amorphous InGaZnO4 of low density (5.24 g/cm³), In atom (bonded to 6 O at 2.09 to 2.38 Å), defect-free, quenched sample 8; LAK on r2SCAN geometries (remark: such values missed their lab check, which had only other elements; a learned potential made the glass); ¹¹⁵In nuclear quadrupole coupling constant (C_Q): 200 MHz